Calculated properties

r2SCAN+rVV10 gives the (110) surface of Sb$_4$O$_4$BrF$_3$ (space group Pc) a surface energy of 0.25 J/m².
r2SCAN+U predicts that the (201) surface of CsCuO (space group Pnma) has a surface energy of 0.34 J/m².
DFT (r2SCAN) predicts that the (101) surface of AlZn$_2$AgSe$_4$ (space group I$\bar{4}$2m) has a surface energy of 0.45 J/m².
DFT (r2SCAN) gives the (11$\bar{2}$2) surface of SnGa$_5$KP$_6$ (space group P3m1) (remark: may be polar) a surface energy of 0.88 J/m².
DFT (r2SCAN) gives the (110) surface of Pb$_3$Lu (space group Pm$\bar{3}$m) a surface energy of 0.42 J/m².
DFT (r2SCAN) gives the (001) surface of ReRb$_3$O$_5$ (space group P2$_1$/c) a surface energy of 0.25 J/m².
r2SCAN+rVV10 predicts that the (011) surface of CuAg$_3$Si$_2$Te$_6$ (space group P$\bar{1}$) has a surface energy of 0.32 J/m².
DFT (r2SCAN) gives the (110) surface of ScSbSe (space group P4/nmm) a surface energy of 0.49 J/m².
r2SCAN+rVV10 gives the (110) surface of Ag$_2$NOF$_7$ (space group P2$_1$) (remark: may be polar) a surface energy of 0.29 J/m².
DFT (r2SCAN) predicts that the (111) surface of scandium zirconate (space group P$\bar{1}$) has a surface energy of 0.98 J/m².
r2SCAN+rVV10 gives the (0001) surface of ScCsP$_2$Se$_6$ (space group P312) (alternative termination) (remark: perhaps lowered by a distortion) a surface energy of 0.44 J/m².
DFT (r2SCAN) gives the (0001) surface of Dy6BiO12 (space group R-3) a surface energy of 0.94 J/m².
r2SCAN+rVV10 predicts that the (112) surface of OsLaGe$_3$ (space group I4mm) has a surface energy of 1.49 J/m².
DFT (r2SCAN) gives the (11$\bar{2}$2) surface of scandium monoarsenide (space group P$\bar{6}$m2) a surface energy of 0.90 J/m².
DFT (r2SCAN) predicts that the (100) surface of FeCaH$_3$ (space group Pm$\bar{3}$m) has a surface energy of 1.33 J/m².
r2SCAN+rVV10 predicts that the (010) surface of PbNaAt$_3$ (space group Imm2) has a surface energy of 0.20 J/m².